Ti3AlC2 [No. 194], vanadium incorporated on the Ti sublattice (3-fold site), substitution level 1/24
functional: r2SCAN
a-axis lattice constant: 3.064 angstrom
lattice constant c: 18.57 angstrom
avg. dopant–NN distance (3 neighbors): 1.999 angstrom
lattice volume change on a per-atom basis: -0.678 %

B3N2P [No. 8], S incorporated on the N sublattice (S_N) (site 1 of 4), substitution level 1/12
functional: PBEsol
a-axis lattice constant: 10.31 angstrom
b-axis lattice constant: 2.787 angstrom
lattice constant c: 6.830 angstrom
avg. dopant–NN distance (4 neighbors): 1.890 angstrom
lattice volume change on a per-atom basis: 3.445 %